Simulation summary

At the r2SCAN+SOC level, a neutral Pt-on-Zr antisite in MgZr2Pt2 (P4/mbm) (30-atom cell) shows a N(E) within ~0.4 eV of E_F of 0.611 states/eV per atom.